orthorhombic Zn2H4C(CO3)(OH)2 (Cmm2), element: C by r²SCAN, with a core hole → mean C 1s binding energy with a core hole 285.29 eV, range of the C 1s binding energies over the sites 5.50 eV